[r2SCAN+rVV10] initially unpassivated InP(110) with chlorine adsorbed to an areal density of 1.4 atoms/nm², cell area 1.47 nm² (remark: a rebuilt layer, which a real surface needn't reach; from a provisional projection): mean ICOHP of the intact back bonds to P before the modification (lifted surface In bonded to 2 Cl of the added atoms) = -5.07 eV, mean ICOHP of the intact back bonds to P after the modification (lifted surface In bonded to 2 Cl of the added atoms) = -4.25 eV